Calculated properties

Formula	Method	Remark	Result
W diffusion along the Σ3 (111)[1-10] symmetric tilt grain boundary in fcc Ir	PBEsol	the same calculation in r2SCAN missed its lab check	Q along [1-10] (formation + migration) 4.41 eV; Q along [11-2] (formation + migration) 4.41 eV; change in diffusion activation energy from bulk to boundary (direction of lowest activation energy) -0.76 eV; activation energy in the easiest direction minus the bulk value, plus the segregation energy -0.84 eV
Zn diffusion along the Σ13 (320)[001] symmetric tilt grain boundary in fcc Cu	r2SCAN	this method missed its lab check	Q along [001] (formation + migration) 0.84 eV; Q along [2-30] (formation + migration) 1.45 eV
grain-boundary diffusion of F along the (11-22)[1-100] symmetric tilt boundary of hcp Ru	r2SCAN	this method missed its lab check	Q along [1-100] (formation + migration) 2.48 eV; Q along [11-2-3] (formation + migration) 1.75 eV; change in diffusion activation energy from bulk to boundary (direction of lowest activation energy) -0.19 eV; activation energy in the easiest direction minus the bulk value, plus the segregation energy -1.17 eV